Computed values

Sn3In [#139]
functional: r2SCAN meta-GGA
remark: doubtful
mixing energy relative to In and Sn in the I4/mmm structure: 0.836 meV per atom